First-principles data

Task: estimate the AM05 result for the (010) surface of Pt2GeSi [Pmc21] (18.1 Å film).
Answer: work function 4.6 eV

Q: What does GGA-PBEsol give for AuBiNi2(110) surface [No. 225] (8.9 Å film)?
A: The work function is 4.5 eV.

Q: What does r²SCAN give for the (010) surface of Y2Re2AlSb [Amm2] (4.2 Å film)?
A: The work function is 3.7 eV.

Task: estimate the GGA-PBEsol result for PdSSe(001) surface [No. 14] (8.5 Å film).
Answer: work function 4.9 eV

Q: What does GGA-PBE give for CoOsSb4(110) surface [No. 10] (5.6 Å film)?
A: The work function is 4.0 eV.

Q: What does GGA-PBE give for a slab model of the (10-10) surface of NTa (about 8 Å thick, with Nb for the outermost Ta)?
A: The work function is 3.6 eV.

Q: What does GGA-PBE give for In2Sb3(10-11) surface [No. 164] (14.3 Å film)?
A: The work function is 4.2 eV.

Q: What does GGA-PBEsol give for Al2CoIr(110) surface [No. 123] (4.1 Å film)?
A: The work function is 4.9 eV.

Task: estimate the PW91 result for PdPt4(100) surface [No. 12] (12.0 Å film).
Answer: work function 5.4 eV

Q: What does GGA-PBEsol give for Pt3S2Se4(010) surface [No. 12] (7.4 Å film)?
A: The work function is 5.1 eV.

Task: estimate the DFT-LDA result for GaHg(001) surface [No. 198] (8.6 Å film).
Answer: work function 4.6 eV

Task: estimate the GGA-PBEsol result for the (0001) surface of trigonal Te [P3121] (18.0 Å film).
Answer: work function 5.1 eV
When Te (A8, P3121) is measured, the work function is 4.73 eV (thermionic).